With r2SCAN, we obtain for orthorhombic CdInSnS4 [No. 74] a nearest-neighbour Cd–S distance of 2.53 Å, a nearest-neighbour In–S distance of 2.63 Å and a nearest-neighbour Sn–S distance of 2.69 Å.
With r2SCAN+rVV10, we obtain for monoclinic AgHgI3 [No. 12] a nearest-neighbour Hg–I distance of 2.81 Å and a nearest-neighbour Ag–I distance of 2.89 Å.
With r2SCAN+rVV10, we obtain for orthorhombic KNiUSe3 [No. 63] a nearest-neighbour Ni–Se distance of 2.40 Å, a nearest-neighbour U–Se distance of 2.80 Å and a nearest-neighbour K–Se distance of 3.28 Å.
Calculations on orthorhombic CaYAg4 [No. 65] with r2SCAN yield an Ag–Ag nearest-neighbor distance of 2.99 Å, a nearest-neighbour Ca–Ag distance of 3.05 Å and a nearest-neighbour Y–Ag distance of 3.05 Å.
Calculations on monoclinic Ho3Cu4Sn4 [No. 12] with r2SCAN yield a Cu–Cu nearest-neighbor distance of 2.60 Å, a nearest-neighbour Cu–Sn distance of 2.60 Å, a nearest-neighbour Ho–Sn distance of 3.02 Å and a nearest-neighbour Ho–Cu distance of 3.06 Å.
With r2SCAN, we obtain for rhombohedral Zr2BSe [No. 166] a nearest-neighbour Zr–B distance of 2.43 Å and a nearest-neighbour Zr–Se distance of 2.81 Å.
Calculations on Mn2CuAl3 [Cmmm] with r2SCAN yield a nearest-neighbour Cu–Al distance of 2.63 Å and a nearest-neighbour Mn–Al distance of 2.63 Å.
With r2SCAN, we obtain for TiPd12Sn3 [P4/mmm] a Pd–Pd nearest-neighbor distance of 2.73 Å, a nearest-neighbour Ti–Pd distance of 2.73 Å and a nearest-neighbour Pd–Sn distance of 2.81 Å.
Calculations on tetragonal Na2TlSbS4 [No. 114] with r2SCAN+rVV10 yield a nearest-neighbour Sb–S distance of 2.35 Å, a nearest-neighbour Na–S distance of 2.86 Å and a nearest-neighbour Tl–S distance of 3.28 Å.
With r2SCAN+U+rVV10, we obtain for triclinic NaIn2TiI6 [No. 1] a nearest-neighbour Ti–I distance of 2.81 Å, a nearest-neighbour Na–I distance of 3.08 Å and a nearest-neighbour In–I distance of 3.44 Å.
Calculations on hexagonal ZrNiIn [No. 189] with r2SCAN yield a nearest-neighbour Ni–In distance of 2.59 Å and a nearest-neighbour Zr–Ni distance of 2.82 Å.
Calculations on orthorhombic Sr2Cu2Sn [No. 71] with r2SCAN yield a Cu–Cu nearest-neighbor distance of 2.54 Å, a nearest-neighbour Cu–Sn distance of 2.82 Å and a nearest-neighbour Sr–Cu distance of 3.22 Å.